Computed values

Compound	Case	Method	Remark	Result
(0001)-oriented β-Si3N4 with 6.0 NH2 and 6.0 NH surface species per nm²	band of the Si-N stretch of NH2 bonded to Hf and Si (one mode per cell) at the reacting site after the step N-H* + Hf(NEtMe)4 → N-Hf(NEtMe)3* + HNEtMe, 1.5 nm² cell	rev-vdW-DF2	such values missed their lab check in r2SCAN+rVV10; the product may have lower forms	harmonic frequency ω 770 cm^-1
O-site Cl in amorphous In-Ga mixed oxide ([In]:[Ga] = 1:2)	at an O site originally bonded to Ga at 1.86 Å, Ga at 1.87 Å, Ga at 2.06 Å	r2SCAN	a learned potential made the glass; not checked against measurements; one site in one model; includes a lasting rearrangement of the glass	Fermi level, counted upwards from the conduction band minimum, at which the ion takes two electrons and parts into a neutral O vacancy and a distant ion (charge +1) 1.02 eV
non-crystalline Ga-Zn oxide of metal composition Ga:Zn = 5:1	Zn atom (bonded to 4 O and 1 H; to 4 O without the defect; 1.74 Å from the defect) at an O vacancy holding two H (charge 0; as two H on metals; the missing O was bonded to 3 Ga; nearest metals Ga at 1.8 Å, Ga at 2.1 Å, Ga at 2.2 Å, Ga at 3.1 Å and Zn at 3.4 Å)	r2SCAN	not checked against measurements; a learned potential made the glass; with the core hole its sign may differ	initial-state Zn 1s core-level binding energy shift relative to the Zn average in the defect-free film 0.41 eV; initial-state Zn 1s core-level binding energy shift relative to the same atom in the defect-free structure 0.01 eV
amorphous phase of TiSi2O6	reaction Si-O + NH3 → Si-NH2 + H-O of one molecule with one Si-O bond, at one 1.66 Å bond picked for a low transition state, with the attacked Si bonded to 4 O, and the leaving O to 1 Si and 1 Ti at an angle of 142° to the bond	r2SCAN+rVV10	a learned potential made the glass; other bonds change too; counted from a lower form of the glass	zero-point contribution to the precursor-state energy (referenced to the gas-phase molecule and pristine glass) 0.15 eV; ΔE_ZPE for the reaction (starting from the free gas and the empty glass) 0.10 eV